1. Cu₂TiHfGe₄ [P4mm], W_Ti defect, 1 of 4 replaced: GGA-PBEsol energy of substitution 1.63 eV
2. Zn₄Hg₂S₅Se [P3m1], Ga_Hg defect (site 1 of 2), 1 of 6 replaced: GGA-PBEsol (remark: doubtful) energy of substitution -0.36 eV
3. TaRh2Zn [I4/mmm], Hg substituting for Zn, 1 in 8: r²SCAN+SOC (remark: doubtful: it includes the strain energy of another functional's geometry) energy of substitution 1.21 eV
4. Ga₂TaTi₃N₂ [P3m1], Mn_Ti defect (site 2 of 3), 1 of 12 replaced: r²SCAN energy of substitution 1.88 eV
5. MgV2O4 [I41/amd], Ca substituting for Mg, 1 in 4: r²SCAN+D3(BJ) (remark: not the ground state) energy of substitution -0.22 eV
6. Ta4SnC2As [P-6m2], Hf substituting for Ta (site 1 of 2), 1 in 16: r²SCAN+SOC energy of substitution -0.96 eV
7. GaCo₂Zr₅ [I4/mcm], Al_Ga defect, 1 of 4 replaced: PET-OMat-S (machine-learned potential) energy of substitution 0.41 eV
8. Al₂Co₄NbTi [P4̄m2], Ta_Nb defect, 1 of 4 replaced: GGA-PBEsol energy of substitution -0.12 eV
9. Ga2Al3PAs4 [R3m], Zn substituting for Al (site 2 of 3), 1 in 21: r²SCAN energy of substitution 1.43 eV
10. WAlLaO₆ [P312], Ti_La defect, 1 of 6 replaced: HSE energy of substitution 3.85 eV
11. Sn₇Ir₅ [I4mm], Sb_Sn defect (site 2 of 3), 1 of 21 replaced: r²SCAN+rVV10 energy of substitution 0.10 eV
12. Ni₅Nb₃Sb₅ [P1], Ti_Nb defect (site 1 of 2), 1 of 6 replaced: LDA (remark: doubtful: it includes the strain energy of another functional's geometry) energy of substitution -0.45 eV